DFT results

DFT-LDA run on CoSbS3 in C2/m, sheet, 1 layer finished: VBM depth below vacuum = 5.37 eV
HSE12+SOC run on Pb3Sn2Se5, slab cut parallel to the (010) plane, approximately 9 Å thick, {100} in cubic notation finished: VBM depth below vacuum = 4.45 eV
HSE06 hybrid DFT run on Cd3SSe2 in P6_3mc, #186, (10-10) slab, film thickness 7.3 Å finished: VBM depth below vacuum = 6.26 eV
DFT-LDA run on Cu2TeBr6 in R-3, #148, nanosheet, 2 monolayers finished: VBM depth below vacuum = 6.11 eV
r2SCAN meta-GGA run on In3Al2P3As2 in Imm2, #44, (100) slab, film thickness 6.1 Å finished: VBM depth below vacuum = 5.29 eV
r2SCAN+rVV10 run on Ca2MnI6 in P-31m, #162, nanosheet, 1-layer slab finished: VBM depth below vacuum = 6.49 eV
HSE06 hybrid DFT run on MgCd2Se3 in P-3m1, #164, (11-20) slab, film thickness 7.9 Å finished: VBM depth below vacuum = 5.60 eV
HSE03 run on MoGaO4 in I4_1md, #109, (110) slab, film thickness 4.6 Å (remark: doubtful: this k-mesh is coarse for a metal) finished: VBM depth below vacuum = 5.69 eV
DFT (PBEsol) run on MgHgS2 in Pna2_1, #33, (100) slab, film thickness 7.1 Å finished: VBM depth below vacuum = 6.12 eV
HSE12s run on ZrTeS4, nanosheet finished: VBM depth below vacuum = 6.48 eV
GAM run on AgBi2S3F in P2_1/m, #11, (010) slab, film thickness 9.8 Å finished: VBM depth below vacuum = 4.83 eV
HSE06 hybrid DFT run on AgBS2 in C2/c, #15, (001) slab, film thickness 4.6 Å finished: VBM depth below vacuum = 6.86 eV